Calculated properties

At the r2SCAN meta-GGA level, tetragonal AgCsCl2 shows a crystallographic density Dx of 4.09 g cm⁻³, an E_compound − E_competing phases of -7 meV/atom and a cohesive energy Ec of 3.01 eV atom⁻¹.

At the r2SCAN+rVV10 level, HgCsOBr (Pnma) shows a crystallographic density Dx of 6.35 g cm⁻³, an E_compound − E_competing phases of 37 meV/atom and a cohesive energy Ec of 2.68 eV atom⁻¹.

According to r2SCAN meta-GGA, Ru3As4Te2 (P21/c) has a crystallographic density Dx of 8.39 g cm⁻³, an E_compound − E_competing phases of 7 meV/atom and a cohesive energy Ec of 4.34 eV atom⁻¹.

According to r2SCAN meta-GGA, UFeB4 (Pbam) has a crystallographic density Dx of 9.75 g cm⁻³, an E_compound − E_competing phases of -10 meV/atom, a cohesive energy Ec of 6.31 eV atom⁻¹ and a Fermi-level density of states of 0.52 per eV per atom.

At the r2SCAN+rVV10 level, Li7AsTe2 (Cmcm) shows a crystallographic density Dx of 3.29 g cm⁻³, an E_compound − E_competing phases of 34 meV/atom and a cohesive energy Ec of 2.94 eV atom⁻¹.

At the r2SCAN meta-GGA level, Fe2NbP2 (I4/mmm) shows a crystallographic density Dx of 7.36 g cm⁻³, an E_compound − E_competing phases of 205 meV/atom, a cohesive energy Ec of 4.95 eV atom⁻¹ and a Fermi-level density of states of 0.37 per eV per atom.

According to r2SCAN meta-GGA, β″-Al3Mg has a crystallographic density Dx of 2.53 g cm⁻³, an E_compound − E_competing phases of 16 meV/atom, a cohesive energy Ec of 3.11 eV atom⁻¹ and a Fermi-level density of states of 0.33 per eV per atom.

According to r2SCAN meta-GGA, In13Zr4Mg3 (P4/m) has a crystallographic density Dx of 7.21 g cm⁻³, an E_compound − E_competing phases of 30 meV/atom, a cohesive energy Ec of 3.22 eV atom⁻¹ and a Fermi-level density of states of 0.43 per eV per atom.

At the r2SCAN meta-GGA level, SnMn2Se4 (Cmmm) shows a crystallographic density Dx of 5.59 g cm⁻³, an E_compound − E_competing phases of 20 meV/atom and a cohesive energy Ec of 3.53 eV atom⁻¹.

At the r2SCAN meta-GGA level, Na4Hg3Sn (R-3m) shows a crystallographic density Dx of 7.13 g cm⁻³, an E_compound − E_competing phases of 18 meV/atom, a cohesive energy Ec of 1.38 eV atom⁻¹ and a Fermi-level density of states of 0.28 per eV per atom.

According to r2SCAN meta-GGA, vacancy-ordered double perovskite dipotassium hexachloropalladate (Fm-3m) has a crystallographic density Dx of 2.84 g cm⁻³, an E_compound − E_competing phases of -112 meV/atom and a cohesive energy Ec of 2.91 eV atom⁻¹.

According to r2SCAN meta-GGA, Ca2RhO4 (Pbam) has a crystallographic density Dx of 4.78 g cm⁻³, an E_compound − E_competing phases of 16 meV/atom, a cohesive energy Ec of 5.27 eV atom⁻¹ and a Fermi-level density of states of 0.20 per eV per atom.

At the r2SCAN+rVV10 level, RbCsSe (Pnma) shows a crystallographic density Dx of 4.11 g cm⁻³, an E_compound − E_competing phases of -22 meV/atom and a cohesive energy Ec of 2.75 eV atom⁻¹.

According to DFT (PBE), IrSrF7 (C2/m) has a crystallographic density Dx of 4.87 g cm⁻³, an E_compound − E_competing phases of 3 meV/atom and a cohesive energy Ec of 4.20 eV atom⁻¹.

According to r2SCAN+rVV10, LuPbO2F (Pnma) has a crystallographic density Dx of 8.12 g cm⁻³ and a cohesive energy Ec of 5.75 eV atom⁻¹.

At the r2SCAN+U level, FeMn2O6 (P42/mnm) shows a crystallographic density Dx of 5.09 g cm⁻³ and an E_compound − E_competing phases of 82 meV/atom.

According to r2SCAN meta-GGA, TiPdBa2O6 (Fm-3m) has a crystallographic density Dx of 6.80 g cm⁻³, an E_compound − E_competing phases of 43 meV/atom and a cohesive energy Ec of 5.47 eV atom⁻¹.

At the r2SCAN meta-GGA level, Ga8ReV (Pm-3m) shows a crystallographic density Dx of 7.00 g cm⁻³, an E_compound − E_competing phases of -42 meV/atom, a cohesive energy Ec of 3.70 eV atom⁻¹ and a Fermi-level density of states of 0.13 per eV per atom.

According to r2SCAN meta-GGA, Be11C4N2 (P-4m2) has a crystallographic density Dx of 2.53 g cm⁻³, an E_compound − E_competing phases of 61 meV/atom and a cohesive energy Ec of 5.31 eV atom⁻¹.

According to r2SCAN+rVV10, cuprite red copper oxide has a crystallographic density Dx of 6.28 g cm⁻³, an E_compound − E_competing phases of 49 meV/atom and a cohesive energy Ec of 4.19 eV atom⁻¹. Measurements on it find a density of 6.14 g/cm³ (298 K) and a cohesive energy of 1094.4 kJ/mol (298.15 K, atomisation enthalpy at 298 K).

At the r2SCAN meta-GGA level, VNbS2 (Pnnm) shows a crystallographic density Dx of 5.64 g cm⁻³, an E_compound − E_competing phases of 164 meV/atom, a cohesive energy Ec of 5.33 eV atom⁻¹ and a Fermi-level density of states of 0.44 per eV per atom.

According to r2SCAN+rVV10, SnRaCl6 (R-3) has a crystallographic density Dx of 4.39 g cm⁻³, an E_compound − E_competing phases of -50 meV/atom and a cohesive energy Ec of 3.53 eV atom⁻¹.

According to r2SCAN meta-GGA, CoMnCr2P2 (Pmc21) has a crystallographic density Dx of 6.67 g cm⁻³ and a cohesive energy Ec of 4.15 eV atom⁻¹.

At the DFT (PBE) level, spinel cadmium aluminum sulfide (Fd-3m) shows a crystallographic density Dx of 3.51 g cm⁻³, an E_compound − E_competing phases of 15 meV/atom and a cohesive energy Ec of 3.80 eV atom⁻¹. As measured, CdAl2S4 (Fd-3m) has a density of 3.65 g/cm³ (spinel, phase made at high pressure).